First-principles data

Zr4Ir7Sn6 in Im-3m by DFT (PBE) → density 12.60 g/cm3, cohesive energy per atom 6.10 eV per atom, electronic DOS g(E$_F$) 0.32 per eV per atom
Cs3NiO2(O2)2 in P-1 by r2SCAN+U (remark: the magnetic order is undecided) → maximum magnetic moment on an individual atom 0.80 μB, magnetic polarization J 0.15 T, FM stabilisation energy against the most favourable competing order 0.0 meV per magnetic atom